Relaxed structures from a DFT study of C on Sb's site at the Ga core of the 30° Shockley partial in GaSb (F-43m)

They can include metastable forms and reference structures, such as a clean host or a free molecule. Learned potentials proposed many of the starting structures, and made any amorphous part.

The defect in the dipole's cell (CGa288Sb287, charge -1), relaxed in r2SCAN:
576
Lattice="23.1983 -21.2788 1.0439 21.9976 21.2788 -0.9209 0 0 17.3492" pbc="T T T"
Sb 13.497 10.234 -0.414
Ga 16.033 11.072 -0.256
Ga 31.076 11.063 -0.314
Sb 18.606 6.643 -0.198
Sb 26.136 6.616 -0.164
Ga 21.119 7.513 -0.162
Ga 28.634 7.489 -0.225
Sb 28.596 10.144 -0.227
Sb 21.085 10.168 -0.178
Ga 23.592 11.045 -0.172
Sb 16.056 13.733 -0.233
Ga 18.574 14.606 -0.153
Ga 26.089 14.584 -0.165
Sb 23.718 3.081 -0.076
Ga 18.677 3.989 -0.124
Ga 26.214 3.961 -0.107
Sb 23.587 13.703 -0.136
Sb 26.11 17.242 -0.088
Sb 18.591 17.265 -0.099
Ga 21.129 18.152 -0.048
Ga 23.844 0.427 0.054
Ga 16.465 0.458 0.062
Ga 29.157 -3.108 0.227
Sb 14.021 -0.477 0.153
Sb 34.224 -3.876 0.333
Ga 14.04 -3.141 0.308
Ga 11.61 -6.826 0.502
Ga 34.232 -6.545 0.523
Sb 11.628 -4.211 0.511
Sb 9.078 -7.583 0.641
Ga 6.599 -3.13 0.771
Ga 36.752 -3.079 0.891
Sb 6.644 -0.45 0.932
Ga 4.206 0.481 1.044
Sb 44.568 -0.461 1.168
Ga 42.084 0.436 1.223
Sb 4.561 3.123 1.304
Sb 36.921 -0.426 1.403
Ga 7.118 3.994 1.375
Sb 7.178 6.655 1.479
Ga 37.316 4.039 1.609
Sb 37.355 6.682 1.653
Ga 9.714 7.513 1.692
Sb 12.358 3.055 1.831
Sb 34.832 3.207 1.823
Ga 32.365 7.558 1.796
Sb 32.343 10.199 1.826
Ga 12.254 11.113 1.753
Ga 14.863 3.997 1.946
Sb 29.901 6.601 1.926
Sb 14.803 6.66 1.854
Sb 17.304 10.185 1.927
Sb 10.365 -0.67 2.006
Ga 29.975 3.935 1.983
Sb 22.378 6.624 2.017
Ga 17.327 7.527 1.954
Ga 24.882 7.499 2.007
Sb 24.842 10.155 1.994
Ga 27.344 11.027 1.951
Ga 19.821 11.06 1.985
Sb 19.83 13.719 2.019
Sb 27.329 13.683 1.985
Ga 22.34 14.598 2.042
Sb 32.525 -0.454 2.135
Sb 19.949 3.094 2.07
Sb 27.479 3.073 2.063
Ga 22.454 3.969 2.081
Sb 22.371 17.256 2.118
Ga 24.884 18.149 2.104
Sb 25.153 -0.461 2.211
Ga 20.109 0.445 2.247
Ga 27.651 0.419 2.167
Ga 22.752 -17.271 2.344
Sb 17.617 -0.441 2.294
Ga 12.734 0.446 2.263
Sb 20.248 -18.176 2.374
Sb 22.828 -14.614 2.428
Ga 25.339 -13.725 2.44
Ga 22.84 -6.641 2.441
Sb 22.803 -3.986 2.367
Ga 17.765 -3.096 2.402
Ga 25.319 -3.113 2.363
Ga 17.846 -13.713 2.491
Sb 17.855 -11.061 2.519
Sb 25.37 -11.067 2.473
Ga 20.354 -10.176 2.472
Ga 27.886 -10.185 2.52
Sb 20.336 -7.521 2.457
Sb 27.886 -7.527 2.494
Ga 15.317 -6.659 2.538
Sb 15.28 -4.003 2.486
Sb 30.375 -3.986 2.48
Ga 32.886 -3.069 2.482
Ga 30.406 -6.645 2.571
Ga 10.332 -3.261 2.617
Sb 32.94 -11.088 2.684
Ga 12.851 -10.223 2.661
Sb 12.836 -7.579 2.694
Sb 35.473 -7.492 2.738
Ga 34.814 0.69 2.658
Ga 7.822 -6.713 2.826
Sb 7.833 -4.069 2.888
Ga 38.007 -6.653 2.979
Sb 38.052 -3.994 3.049
Ga 8.104 0.456 2.994
Ga 40.595 -3.134 3.157
Sb 3.035 -0.46 3.213
Ga 0.558 0.451 3.275
Sb 40.88 -0.479 3.393
Ga 38.414 0.385 3.487
Sb 8.428 3.072 3.531
Sb 38.535 3.078 3.727
Ga 36.115 7.552 3.843
Ga 10.995 3.894 3.924
Sb 10.992 6.585 3.895
Ga 33.634 4.161 3.984
Sb 33.593 6.771 3.978
Ga 13.513 7.515 4.006
Sb 13.512 10.19 3.954
Ga 31.094 11.052 4.019
Sb 18.596 6.637 4.141
Ga 28.651 7.488 4.108
Sb 28.605 10.147 4.106
Ga 16.037 11.065 4.089
Sb 16.055 13.728 4.12
Sb 16.147 3.11 4.165
Sb 31.221 3.073 4.159
Ga 18.669 3.981 4.217
Ga 26.224 3.956 4.232
Sb 26.15 6.613 4.17
Ga 21.11 7.513 4.176
Sb 21.08 10.172 4.159
Ga 23.59 11.05 4.165
Sb 23.594 13.71 4.2
Ga 18.577 14.596 4.197
Ga 26.1 14.593 4.17
Sb 26.132 17.255 4.248
Ga 31.294 0.391 4.326
Sb 23.728 3.08 4.259
Sb 18.626 17.253 4.289
Ga 21.143 18.148 4.314
Sb 21.413 -0.45 4.401
Sb 28.822 -0.465 4.403
Ga 23.906 0.427 4.38
Ga 16.294 0.461 4.43
Sb 23.988 -18.164 4.507
Ga 26.511 -17.261 4.524
Ga 21.544 -3.103 4.534
Sb 13.793 -0.468 4.545
Ga 19.015 -17.277 4.566
Sb 19.082 -14.618 4.641
Sb 26.591 -14.604 4.613
Ga 21.581 -13.725 4.606
Sb 21.601 -11.067 4.639
Ga 24.108 -10.182 4.638
Sb 24.098 -7.526 4.621
Ga 19.083 -6.641 4.628
Sb 19.042 -3.986 4.564
Sb 26.568 -3.999 4.574
Ga 14.011 -3.12 4.647
Ga 29.078 -3.108 4.62
Ga 29.116 -13.721 4.681
Sb 29.157 -11.057 4.705
Ga 16.608 -10.182 4.7
Sb 16.588 -7.531 4.691
Ga 26.613 -6.653 4.65
Sb 14.123 -11.091 4.794
Ga 31.684 -10.173 4.828
Sb 31.701 -7.499 4.775
Ga 11.547 -6.653 4.848
Sb 34.241 -3.879 4.792
Ga 34.222 -6.561 4.872
Sb 11.523 -3.98 4.862
Sb 9.071 -7.576 4.977
Ga 6.649 -3.142 5.104
Ga 36.81 -3.087 5.228
Sb 6.905 -0.474 5.211
Ga 34.903 0.689 5.172
Ga 4.401 0.452 5.335
Sb 44.502 -0.461 5.549
Ga 42.024 0.445 5.626
Sb 4.586 3.111 5.632
Sb 37.189 -0.47 5.681
Ga 7.13 3.985 5.694
Sb 7.188 6.65 5.804
Ga 37.345 4.053 5.916
Sb 37.366 6.691 5.99
Ga 9.719 7.512 6.024
Sb 34.877 3.19 6.075
Ga 12.253 11.114 6.096
Sb 12.32 3.037 6.191
Sb 14.788 6.647 6.219
Ga 32.357 7.571 6.179
Sb 32.341 10.209 6.183
Ga 29.962 3.948 6.321
Ga 14.843 3.976 6.302
Sb 22.38 6.624 6.348
Sb 29.892 6.613 6.281
Ga 17.319 7.515 6.296
Ga 24.884 7.497 6.336
Sb 17.3 10.174 6.272
Sb 24.842 10.152 6.327
Ga 27.343 11.023 6.284
Ga 19.819 11.052 6.328
Sb 27.323 13.677 6.325
Sb 32.767 -0.394 6.436
Sb 19.954 3.094 6.402
Sb 27.472 3.074 6.415
Ga 22.458 3.969 6.414
Sb 19.833 13.711 6.365
Ga 22.344 14.596 6.38
Ga 24.892 18.155 6.442
Ga 20.134 0.444 6.54
Sb 22.378 17.254 6.472
Sb 25.123 -0.463 6.592
Sb 17.649 -0.447 6.559
Ga 27.609 0.419 6.576
Sb 20.241 -18.168 6.723
Ga 22.749 -17.267 6.69
Sb 22.802 -3.986 6.726
Ga 17.766 -3.102 6.718
Ga 25.318 -3.113 6.742
Sb 22.825 -14.61 6.769
Ga 17.857 -13.708 6.826
Ga 25.335 -13.715 6.782
Sb 25.371 -11.057 6.811
Ga 20.356 -10.173 6.815
Sb 20.334 -7.519 6.801
Sb 27.897 -7.514 6.837
Ga 22.839 -6.64 6.786
Sb 15.283 -4.008 6.801
Sb 30.396 -3.963 6.833
Ga 12.568 0.431 6.765
Sb 17.858 -11.057 6.861
Ga 27.889 -10.174 6.863
Ga 15.323 -6.663 6.861
Ga 30.422 -6.628 6.926
Ga 32.907 -3.024 6.93
Sb 32.941 -11.089 7.026
Ga 12.853 -10.229 6.962
Sb 12.841 -7.586 6.958
Sb 35.467 -7.492 7.086
Ga 10.301 -3.255 7.139
Ga 7.816 -6.725 7.169
Ga 37.998 -6.649 7.329
Sb 7.809 -4.084 7.258
Sb 38.034 -3.988 7.421
Ga 40.571 -3.121 7.513
Sb 3.094 -0.453 7.483
Ga 7.933 0.485 7.5
Ga 0.616 0.453 7.565
Sb 10.287 -0.662 7.751
Sb 40.762 -0.457 7.788
Ga 38.276 0.474 7.942
Sb 8.39 3.099 7.888
Sb 38.509 3.135 8.085
Sb 10.982 6.6 8.24
Ga 36.113 7.554 8.183
Ga 10.975 3.912 8.275
Ga 33.642 4.009 8.292
Sb 33.626 6.665 8.301
Sb 13.491 10.241 8.323
Ga 28.631 7.494 8.45
Ga 13.497 7.551 8.36
Sb 28.594 10.148 8.445
Ga 16.034 11.065 8.429
Ga 31.076 11.064 8.359
Sb 16.171 3.098 8.5
Sb 31.201 3.067 8.505
Sb 18.606 6.642 8.479
Sb 26.135 6.617 8.51
Ga 21.119 7.512 8.511
Sb 21.086 10.167 8.497
Ga 23.593 11.045 8.502
Sb 16.055 13.724 8.458
Sb 23.587 13.702 8.541
Ga 18.574 14.602 8.535
Ga 26.089 14.583 8.509
Ga 31.48 0.402 8.638
Sb 23.716 3.081 8.599
Ga 18.677 3.988 8.55
Ga 26.213 3.962 8.574
Sb 26.11 17.241 8.589
Sb 28.957 -0.46 8.721
Ga 23.843 0.427 8.734
Ga 16.464 0.458 8.735
Sb 18.587 17.259 8.651
Ga 21.126 18.151 8.664
Sb 24.001 -18.163 8.84
Sb 14.02 -0.476 8.825
Sb 21.349 -0.45 8.75
Ga 19.014 -17.273 8.916
Ga 26.522 -17.262 8.852
Sb 26.598 -14.604 8.943
Ga 21.58 -13.722 8.948
Sb 19.012 -3.984 8.902
Sb 26.626 -3.979 8.936
Ga 21.51 -3.103 8.871
Sb 19.079 -14.613 8.985
Ga 29.124 -13.727 9.012
Sb 21.608 -11.063 8.978
Sb 29.16 -11.061 9.041
Ga 16.595 -10.187 9.039
Ga 24.116 -10.175 8.98
Sb 16.569 -7.533 9.031
Sb 24.109 -7.517 8.959
Ga 19.065 -6.64 8.967
Ga 26.624 -6.636 8.992
Ga 14.039 -3.141 8.979
Ga 29.172 -3.103 9.017
Sb 14.099 -11.072 9.133
Sb 31.7 -7.487 9.134
Ga 31.681 -10.159 9.165
Ga 11.61 -6.826 9.174
Ga 34.23 -6.556 9.228
Sb 11.627 -4.211 9.181
Sb 9.078 -7.581 9.313
Sb 34.216 -3.884 9.27
Ga 6.599 -3.129 9.447
Ga 36.763 -3.06 9.588
Sb 6.644 -0.45 9.609
Ga 4.206 0.484 9.722
Sb 44.578 -0.461 9.86
Ga 42.099 0.437 9.922
Sb 4.563 3.127 9.981
Sb 36.92 -0.407 10.062
Ga 7.119 4.001 10.052
Sb 7.181 6.665 10.156
Ga 37.318 4.031 10.306
Sb 37.356 6.676 10.335
Ga 9.716 7.525 10.372
Sb 12.36 3.054 10.507
Sb 34.828 3.213 10.488
Sb 14.808 6.654 10.541
Ga 32.363 7.562 10.47
Sb 32.342 10.202 10.499
Ga 12.224 11.195 10.474
Ga 14.866 3.992 10.625
Sb 29.893 6.623 10.608
Ga 17.33 7.527 10.632
Sb 17.307 10.185 10.61
Ga 27.344 11.03 10.624
Sb 10.365 -0.67 10.679
Sb 19.947 3.094 10.744
Sb 27.475 3.076 10.744
Ga 29.961 3.965 10.676
Sb 22.378 6.624 10.69
Ga 24.881 7.5 10.68
Sb 24.844 10.155 10.667
Ga 19.824 11.056 10.662
Sb 19.83 13.713 10.702
Sb 27.331 13.684 10.658
Ga 22.34 14.594 10.721
Ga 22.452 3.97 10.754
Sb 22.382 17.252 10.809
Ga 24.892 18.15 10.785
Sb 32.596 -0.633 10.887
Sb 25.147 -0.458 10.892
Ga 12.735 0.445 10.938
Ga 20.105 0.444 10.919
Ga 27.645 0.42 10.861
Ga 22.754 -17.269 11.026
Sb 22.785 -3.986 11.047
Sb 17.614 -0.444 10.965
Sb 20.251 -18.174 11.061
Sb 22.831 -14.612 11.105
Ga 25.343 -13.72 11.118
Ga 20.352 -10.177 11.148
Sb 20.332 -7.522 11.132
Ga 22.836 -6.641 11.117
Ga 17.761 -3.099 11.072
Ga 25.294 -3.111 11.056
Ga 17.846 -13.714 11.17
Sb 17.854 -11.062 11.195
Sb 25.376 -11.062 11.15
Ga 27.892 -10.174 11.2
Sb 27.892 -7.518 11.173
Ga 15.316 -6.659 11.211
Sb 15.277 -4.004 11.157
Sb 30.531 -3.963 11.24
Ga 12.851 -10.222 11.334
Ga 30.403 -6.61 11.285
Ga 10.335 -3.26 11.289
Ga 34.794 0.706 11.33
Sb 32.939 -11.07 11.366
Sb 12.836 -7.578 11.367
Sb 35.418 -7.376 11.501
Ga 7.824 -6.714 11.501
Ga 37.979 -6.64 11.646
Sb 7.837 -4.07 11.56
Ga 33.214 -3.288 11.727
Ga 8.107 0.458 11.668
Sb 37.923 -3.992 11.794
Ga 40.506 -3.127 11.886
Sb 3.04 -0.459 11.894
Ga 0.565 0.456 11.961
Sb 40.856 -0.479 12.075
Ga 38.364 0.321 12.203
Sb 8.431 3.075 12.205
Sb 38.515 3.036 12.423
Ga 36.112 7.555 12.518
Ga 10.998 3.897 12.599
Sb 10.994 6.59 12.569
Sb 33.591 6.772 12.649
Sb 13.51 10.211 12.628
Ga 33.626 4.163 12.651
Ga 13.51 7.528 12.681
Ga 31.095 11.052 12.695
Sb 16.152 3.101 12.838
Sb 31.22 3.062 12.82
Sb 18.599 6.635 12.817
Sb 26.146 6.619 12.845
Ga 28.643 7.504 12.785
Sb 21.085 10.167 12.834
Sb 28.602 10.158 12.783
Ga 23.594 11.047 12.84
Ga 16.035 11.086 12.763
Sb 16.031 13.747 12.799
Ga 26.104 14.591 12.845
Sb 23.722 3.084 12.933
Ga 18.67 3.979 12.892
Ga 26.216 3.963 12.905
Ga 21.113 7.511 12.851
Sb 23.599 13.706 12.875
Ga 18.559 14.592 12.871
Sb 26.147 17.253 12.922
Ga 31.315 0.374 12.962
Sb 18.606 17.249 12.967
Ga 21.129 18.151 12.988
Sb 28.835 -0.48 13.073
Sb 21.403 -0.449 13.074
Ga 23.892 0.432 13.052
Ga 16.296 0.454 13.104
Sb 23.997 -18.157 13.186
Ga 18.993 -17.295 13.249
Ga 26.52 -17.247 13.201
Sb 19.028 -3.988 13.239
Sb 26.566 -3.999 13.244
Ga 21.524 -3.102 13.207
Sb 13.794 -0.471 13.22
Sb 19.074 -14.63 13.318
Sb 26.607 -14.586 13.289
Ga 21.573 -13.732 13.282
Sb 21.597 -11.072 13.314
Ga 24.104 -10.185 13.313
Sb 24.092 -7.529 13.295
Ga 26.604 -6.652 13.323
Ga 19.08 -6.642 13.302
Ga 14.012 -3.121 13.321
Ga 29.086 -3.133 13.289
Ga 29.134 -13.685 13.357
Sb 29.192 -11.012 13.38
Ga 16.606 -10.181 13.375
Sb 16.585 -7.531 13.365
Sb 31.786 -7.385 13.448
Sb 14.121 -11.089 13.468
Ga 31.726 -10.084 13.502
Ga 11.548 -6.652 13.522
Ga 34.213 -6.009 13.53
Sb 11.523 -3.979 13.536
C 34.213 -3.925 13.512
Sb 9.072 -7.577 13.652
Ga 36.211 -3.289 13.797
Ga 6.66 -3.142 13.778
Ga 34.911 0.724 13.839
Sb 6.911 -0.474 13.886
Ga 4.409 0.456 14.011
Sb 44.49 -0.459 14.225
Sb 37.075 -0.641 14.333
Ga 42.005 0.439 14.305
Sb 4.592 3.116 14.306
Ga 7.135 3.994 14.367
Sb 7.194 6.661 14.477
Ga 37.34 4.063 14.589
Sb 34.874 3.208 14.747
Sb 37.364 6.698 14.664
Ga 9.724 7.528 14.694
Ga 12.235 11.2 14.729
Sb 12.322 3.035 14.864
Sb 14.796 6.637 14.88
Sb 29.89 6.618 14.948
Ga 32.357 7.568 14.854
Sb 17.302 10.179 14.939
Sb 32.341 10.206 14.859
Sb 32.8 -0.48 15.015
Ga 14.847 3.968 14.971
Ga 29.957 3.956 14.97
Sb 22.38 6.624 15.025
Ga 17.32 7.519 14.967
Ga 24.884 7.499 15.013
Sb 24.843 10.153 15.004
Ga 27.343 11.026 14.964
Ga 19.822 11.051 14.999
Sb 19.832 13.708 15.031
Sb 27.325 13.678 15.002
Ga 22.344 14.593 15.05
Ga 33.142 -3.184 15.096
Sb 19.953 3.094 15.079
Sb 27.468 3.077 15.08
Ga 22.456 3.97 15.09
Sb 22.391 17.252 15.129
Ga 24.901 18.155 15.108
Sb 17.648 -0.449 15.237
Ga 20.131 0.444 15.216
Ga 27.596 0.421 15.22
Sb 25.113 -0.462 15.255
Sb 20.238 -18.174 15.398
Ga 22.745 -17.267 15.365
Sb 22.824 -14.611 15.443
Sb 22.785 -3.988 15.392
Sb 30.502 -3.953 15.434
Ga 17.763 -3.103 15.397
Ga 25.293 -3.114 15.393
Ga 12.57 0.429 15.44
Ga 17.854 -13.706 15.499
Ga 25.335 -13.713 15.455
Sb 17.856 -11.056 15.535
Sb 25.374 -11.057 15.484
Ga 20.354 -10.174 15.488
Ga 27.893 -10.169 15.533
Sb 20.33 -7.52 15.476
Sb 27.897 -7.513 15.504
Ga 15.322 -6.663 15.536
Ga 22.833 -6.642 15.458
Sb 15.28 -4.008 15.478
Ga 12.851 -10.226 15.636
Sb 12.84 -7.584 15.633
Ga 30.414 -6.607 15.566
Sb 32.947 -11.067 15.691
Sb 35.43 -7.379 15.675
Ga 7.818 -6.726 15.845
Ga 10.305 -3.256 15.816
Sb 7.814 -4.085 15.934
Ga 37.966 -6.611 16.012
Sb 37.886 -3.958 15.976
Ga 40.47 -3.12 16.136
Sb 3.096 -0.452 16.152
Ga 0.616 0.453 16.233
Ga 7.936 0.485 16.173
Sb 10.289 -0.663 16.428
Sb 40.71 -0.461 16.447
Ga 38.192 0.425 16.561
Sb 8.391 3.099 16.56
Sb 38.487 3.099 16.744
Ga 10.976 3.912 16.945
Sb 10.983 6.601 16.906
Ga 36.109 7.559 16.854
Ga 33.644 3.999 16.97
Sb 33.625 6.658 16.978
Ga 13.5 7.547 17.005
Sb 31.201 3.052 17.132
Ga 31.459 0.387 17.18
Sb 16.171 3.097 17.174
Sb 21.351 -0.45 17.426
Sb 28.939 -0.461 17.356
Sb 24.003 -18.163 17.511
Ga 26.524 -17.261 17.525
Ga 21.512 -3.103 17.546
Ga 18.992 -17.288 17.584
Sb 26.599 -14.604 17.615
Ga 21.572 -13.729 17.621
Sb 24.106 -7.522 17.631
Ga 19.065 -6.64 17.643
Sb 19.013 -3.984 17.58
Sb 26.618 -3.987 17.561
Sb 19.07 -14.623 17.656
Ga 29.125 -13.727 17.685
Sb 21.604 -11.069 17.651
Sb 29.162 -11.061 17.712
Ga 16.594 -10.186 17.713
Ga 24.112 -10.18 17.65
Sb 16.569 -7.532 17.707
Ga 26.62 -6.642 17.655
Sb 14.096 -11.068 17.807
Ga 31.683 -10.159 17.835
Sb 31.704 -7.487 17.773
